According to r²SCAN+rVV10, TlAlAs2O6 [P-3] has a net magnetic moment of 0.00 μB per atom. At the PBE level, Li2PtAl intermetallic [F-43m] shows a formation energy of -0.70 eV per atom. At the r²SCAN+D4 level, H2SiO [Cmcm] shows a calculated least direct gap of 5.63 eV. According to r2SCAN, rhodium iridium boride (Rh5Ir4B) [P-6m2] has a volume of 13.2 Å³ per atom. At the HSE06 level, Rb2SiTeO6 [P-31c] shows a calculated least direct gap of 5.09 eV. According to rev-vdW-DF2, La2GeI2 [R-3m] has a density of 5.41 g/cm³ and an energy above competing phases of -10 meV/atom. According to r²SCAN+rVV10, Cs2Hg3Ge2Te8 [C2] has a calculated band gap of 0.81 eV. At the r2SCAN level, NbGaAl2 intermetallic [I4/mmm] shows a net magnetic moment of 0.00 μB per atom.